First-principles data

TaSe2H (R3m), neutral vacant Ta site (Vac_Ta), supercell of 28 atoms | HSE06+D3(BJ) (remark: doubtful: the moment doesn't fit the electron count, so bands are partly filled on this k-mesh) | theoretical widest gap near the Fermi level: 1.193 eV | theoretical gap between filled and empty levels: 0.000 eV | net spin moment of the cell: 0.750 μB | largest spin moment on one atom: 0.410 μB
Ti2Pd3Te8Se2 (P3m1) | r2SCAN+D3(BJ) | density of states within about 0.4 eV of the Fermi level: 0.569 states/eV per atom
VMo4Si3 (I4/mcm), (101)-oriented surface, 10.7 Å thick layer | hybrid DFT (HSE06) | work function: 4.32 eV
SrAuAg2 (R3m) | DFT (r2SCAN) | lattice constant a: 4.709 Å | lattice constant c: 15.38 Å | density: 8.438 g/cm³ | mean distance to the nearest neighbour: 2.877 Å | shortest distance between two atoms: 2.778 Å
NaCaCrH6 (F-43m), neutral vacant Cr site (Vac_Cr), supercell of 36 atoms | DFT (PBEsol) | net spin moment of the cell: 8 μB | largest spin moment on one atom: 1.972 μB
Mg3Zn4Se7 (R3m), As substitutional on Se (As_Se) (site 7 of 7), substituted fraction x = 1/21 | DFT (PBEsol) | substitution energy: 2.91 eV
Fr3Bi (Fm-3m), Sn substitutional on Bi (Sn_Bi), substituted fraction x = 1/8 | DFT (r2SCAN) | theoretical gap between filled and empty levels: 0.000 eV
Ga4GeSiO10 (P-1), neutral Ga vacancy (site 1 of 2), 32-atom cell | PBEsol+D3 | net spin moment of the cell: 3 μB | largest spin moment on one atom: 0.399 μB
HfZr2Rh3, (001) film, about 15 Å thick (on the ordered crystal's own axes), with Co for the outermost Rh | DFT (r2SCAN) | work function: 3.79 eV
Bi2Ge3O9 (P63/m), As substitutional on Bi (As_Bi), substituted fraction x = 1/4 | DFT (LDA) | theoretical widest gap near the Fermi level: 3.208 eV | theoretical gap between filled and empty levels: 3.208 eV
CaMg5Sc4 (P4/mmm), neutral vacant Sc site (Vac_Sc) (next to 8 Mg and 6 Sc), supercell of 40 atoms | DFT (PBEsol) | density of states within about 0.4 eV of the Fermi level: 1.090 states/eV per atom
Ca5Pd4Ag (P4/mmm), (101)-oriented surface, 3.4 Å thick layer | hybrid DFT (HSE06) | theoretical band gap: 0.00 eV
B2S2O9, neutral vacant B site (Vac_B) in a sheet, supercell of 52 atoms | hybrid DFT (HSE06) (remark: doubtful) | electron affinity: 9.06 eV
Zr2RhNi6 (C2/m), (001)-oriented surface, 18.0 Å thick layer | DFT (PBEsol) | work function: 4.91 eV
M'-YTaO4, Bi substitutional on Ta (Bi_Ta), substituted fraction x = 1/4 | DFT (PBEsol) | substitution energy: 7.62 eV
Na4LiSbO5 (Cm) | DFT (r2SCAN) | theoretical band gap: 2.58 eV
CaZrTi2O7 (C2), neutral native O interstitial (O_i), supercell of 33 atoms | DFT (PBEsol) | theoretical widest gap near the Fermi level: 3.380 eV | theoretical gap between filled and empty levels: 3.380 eV
Mo2S3Te, sheet | EV93 (remark: doubtful) | ionization energy: 5.63 eV
BaNi3 (P63/mmc), Y substitutional on Ba (Y_Ba), substituted fraction x = 1/8 | hybrid DFT (HSE06) | substitution energy: -0.47 eV
TaW2CrN4 (P1), neutral vacant W site (Vac_W) (site 2 of 2), supercell of 32 atoms | mBEEF | density of states within about 0.4 eV of the Fermi level: 0.242 states/eV per atom | spin polarisation near the Fermi level: -2.50 % | net spin moment of the cell: 0.442 μB | largest spin moment on one atom: 2.944 μB
CoBr2 (P-3m1), freestanding sheet, 1 monolayer | r2SCAN+rVV10 | ionization energy: 6.64 eV
Sr2Ag2PBi (P3m1), (11-20)-oriented surface, 6.9 Å thick layer | N12 | electron affinity: 2.69 eV
BaMg2As2 (I4/mmm), (100)-oriented surface, 8.6 Å thick layer | DFT (PBEsol) | surface energy: 0.91 J/m2
TiAl3-type VPt3, (100)-oriented surface, 7.7 Å thick layer | vdW-DF-cx | work function: 5.06 eV
RuPtAl4 (R-3m), Hg substitutional on Al (Hg_Al) (4-fold site), substituted fraction x = 1/16 | DFT (PBEsol) | density of states within about 0.4 eV of the Fermi level: 0.420 states/eV per atom
NaFeP (P4/nmm) | DFT (PBEsol) | formation energy: -0.53 eV/atom
YScAsTe (Cm) | DFT (PBEsol) | formation energy: -1.45 eV/atom
TiAuAl (I4mm), (100)-oriented surface, 8.8 Å thick layer | DFT (r2SCAN) | mean distance to the nearest neighbour: 2.655 Å | distance between the film's outermost nuclei: 7.220 Å | shortest distance between two atoms: 2.624 Å
Hf4SnSe9Te (Cm) | rVV10 | formation energy: -1.01 eV/atom
L12 TiAl3, In substitutional on Al (In_Al), substituted fraction x = 1/24 | PET-MAD-S 1.6 (machine-learned potential) | substitution energy: 0.76 eV
VCr2 (Cmcm), (010)-oriented surface, 12.2 Å thick layer | DFT (LDA) | work function: 4.70 eV
YAg5 (F-43m) | DFT (LDA) | density of states within about 0.4 eV of the Fermi level: 0.498 states/eV per atom